[DD-PBE0 on HSE06 geometries] m-hafnium oxide, nearest-neighbor La_{Hf}–Va_{O} pair, charge 0, spin 1/2, on the O site with 3 Hf at a mean 2.08 Å, about C1 symmetry, nucleus: Hf with 6 O at 2.01 to 2.24 Å, 3.57 Å from the atom with the most spin (remark: hardly checked against measurements for such a metal; the orbital term is left out, and may be large; the isotropic part lacks core polarization): isotropic hyperfine coupling constant of ¹⁷⁷Hf = 110 MHz, dipolar ¹⁷⁷Hf hyperfine coupling constant T (A∥ = a_iso + 2T) = 13.0 MHz
[DD-PBE0 on HSE06 geometries] HfZrO4 (space group Pc), vacancy of O next to a vacancy of O, polar orthorhombic phase, Hf and Zr in alternate (001) planes, charge -1, spin 1/2, on the O site with 2 Hf and 2 Zr at a mean 2.19 Å and the O site with 2 Hf and 2 Zr at a mean 2.19 Å, about C1 symmetry, nucleus: Hf with 5 O at 2.03 to 2.21 Å, 3.31 Å from the atom with the most spin (remark: hardly checked against measurements for such a metal; this charge is never the stable one; the isotropic part lacks core polarization): isotropic hyperfine coupling constant of ¹⁷⁷Hf = 69.7 MHz, dipolar ¹⁷⁷Hf hyperfine coupling constant T (A∥ = a_iso + 2T) = 5.08 MHz